{"formula": "Ni on S's site in free-standing monolayer 2H-MoS2", "xc": "rev-vdW-DF2", "remark": "not checked against measurements", "formation energy when neutral (from fcc Ni and α-S) [eV]": 3.32}
{"formula": "electron-attachment-induced fragmentation of vapor-phase CoOF2 into CoF2⁻ and neutral O", "xc": "CCSD(T)//ωB97X-D3(BJ)", "remark": "not checked against measurements; some of this molecule's thresholds have a large triples correction; spin-contaminated", "thermochemical onset at 0 K [eV]": 0.15}
{"formula": "amorphous phase of In-Ga-Zn-O with 2:1:1 cation stoichiometry", "case": "H atom (of a hydroxyl; nearest O at 0.976 and 2.28 Å; its O has Ga at 1.96 Å (which has 4 O), Ga at 2.20 Å (5 O), In at 2.37 Å (5 O)) at interstitial H (charge -1; as a hydroxyl; nearest metals Ga at 2.5 Å, Ga at 2.6 Å, In at 2.8 Å, Ga at 3.1 Å and Ga at 3.1 Å)", "xc": "HSE06 on r²SCAN geometries", "remark": "such values missed their lab check, which had only other elements; a learned potential made the glass; it may ionize in a larger cell; metals trap two of the electrons, and in HSE06 such forms are almost never as stable as charge +1; includes a lasting rearrangement of the glass", "²H quadrupole coupling C_Q (eQV_zz/h) [MHz]": 0.271, "EFG tensor asymmetry": 0.01}
{"formula": "an isolated pair of neutral Co and I atoms", "case": "lowest electronic state found, spin-unrestricted", "xc": "scalar-relativistic r²SCAN", "⟨S**2⟩ at r = 1.3 Å": 2.01, "⟨S**2⟩ at r = 1.4 Å": 2.01, "⟨S**2⟩ at r = 1.5 Å": 2.01, "⟨S**2⟩ at r = 1.6 Å": 2.01, "⟨S**2⟩ at r = 1.8 Å": 2.01, "⟨S**2⟩ at r = 2 Å": 2.01}
{"formula": "bixbyite indium(III) oxide", "sg": "Ia-3", "case": "Li interstitial, in the lowest form on its migration path", "xc": "PBEsol", "remark": "not checked against measurements", "minimum principal component of the elastic dipole tensor, charge state +1, Fermi level at the valence band maximum (positive for expansion) [eV]": 4.6, "elastic dipole P_mid (intermediate eigenvalue, positive for outward expansion of the crystal), charge +1, E_F = VBM [eV]": 5.8, "highest principal component of the elastic dipole tensor, P_max (charge state +1, Fermi level at the valence band maximum, positive for expansion of the host) [eV]": 7.7}
{"formula": "Ni substituting for W at the Σ9 (114)[1-10] symmetric tilt grain boundary in bcc W", "case": "one Ni atom per 0.21 nm² of boundary, pulled along its normal at 0 K with the lateral lattice held, 34-site bicrystal 4.5 Å across at its narrowest with boundaries 13 Å apart, strain counted from the clean bicrystal's length, tension positive", "xc": "r2SCAN", "remark": "not fully relaxed", "normal stress σ at a strain of 9.75% [GPa]": 21.9, "normal stress σ at a strain of 10.5% [GPa]": 21.9, "normal stress σ at a strain of 12% [GPa]": 21.3}
{"formula": "amorphous Ga2O3", "case": "Ga atom (bonded to 4 O; 3.03 Å from the defect) at interstitial H (charge -1; as H on metal; nearest metals Ga at 1.5 Å, Ga at 3.0 Å, Ga at 3.1 Å, Ga at 3.1 Å and Ga at 3.2 Å)", "xc": "r2SCAN", "remark": "not checked against measurements; a learned potential made the glass; usually not the lowest form at this charge; without the cell's charged background, about 0.2 eV higher per unit of positive charge; with the core hole its sign may differ", "initial-state chemical shift of the Ga 1s binding energy from its mean in the defect-free film [eV]": -0.14, "ΔE_B(Ga 1s, initial state) with respect to the same site in the defect-free cell [eV]": -0.06}
{"formula": "Zn2 cluster adsorbed on the bare TiN(111) surface with Ti termination", "case": "lowest form found, unreacted with the surface", "xc": "PBEsol", "remark": "the same calculation in r2SCAN+rVV10 missed its lab check; the slab's magnetism may be an artefact", "energy gain per atom on clustering of isolated adatoms (positive if clustering is favourable) [eV]": 0.07, "energy required to detach a single atom from the cluster onto the bare surface as an isolated adatom [eV]": 0.15, "E/atom above the bulk metal [eV]": -0.37, "average energy per atom needed to remove all atoms of the cluster from the surface to vacuum as free atoms [eV]": 1.95}
{"formula": "a-InGaZnO4 (cooling rate 270 K/ps)", "case": "O atom (of a hydroxyl; neighbours Ga at 1.94 Å (which has 5 O), Zn at 2.05 Å (5 O); H at 0.967 Å; 0.97 Å from the defect) at interstitial H (charge -1; as a hydroxyl; nearest metals Zn at 2.4 Å, Ga at 2.4 Å, Ga at 2.8 Å, Ga at 3.4 Å and Ga at 3.6 Å)", "xc": "r²SCAN ΔSCF", "remark": "a learned potential made the glass; metals trap two of the electrons, and in HSE06 such forms are almost never as stable as charge +1; includes a lasting rearrangement of the glass; without the cell's charged background, about 0.2 eV higher per unit of positive charge", "O 1s BE shift vs. mean O BE of the defect-free film [eV]": 0.99}
{"formula": "4H-silicon carbide", "sg": "P63mc", "case": "substitutional Hf impurity at the C site, on the 2b site with 4 Si neighbours at a mean 1.88 Å", "xc": "G₀W₀@r²SCAN + r²SCAN relaxation energies", "remark": "spin-orbit coupling matters here, and is left out; less sure for a partly filled d or f shell; the host's gap may be too narrow; not converged with the cell's size; not checked against measurements", "(2+/1+) charge transition level above the VBM [eV]": 2.04, "(1+/0) charge transition level above the VBM [eV]": 2.45, "(0/1-) charge transition level above the VBM [eV]": 3.06}
{"formula": "gaseous BrF5", "case": "name: bromine pentafluoride", "xc": "ωB97M-V//ωB97X-D3(BJ)", "F 2p character of the excess-electron orbital in the relaxed anion [%]": 50, "Br 4p character of the excess-electron orbital in the relaxed anion [%]": 46, "root-mean-square orbital radius r_rms of the excess electron (relaxed anion) [angstrom]": 1.6}
{"formula": "Cl–Si(100)(2×1) with one Si–Cl bond per dimer atom", "case": "Ga atom (in C4H10Ga; bonded to 2 C, and to Cl of the surface) of reacted GaEt3 (split into C4H10ClGa (with Cl from the slab, with no bond to the surface) and C2H5 (on Si)), coverage 0.85 per nm²", "xc": "HSE06 ΔSCF on r²SCAN+rVV10 geometries", "remark": "its lab check passed, but had no case like this; its calibration, in a metal, may not carry over; other products may be lower", "Ga 2p3/2 BE (vs. E_vac of the adsorbate-free surface, one-point calibration to experiment) [eV]": 1122.68}